Simulation summary

compound & symmetry & system & theory & ΔH with respect to the anatase phase [meV atom⁻¹] \\
\hline
VO$_2$(B) & C2/m, No. 12 & at 3 GPa & CHGNet 0.3.0 (machine-learned potential) & 0.430 \\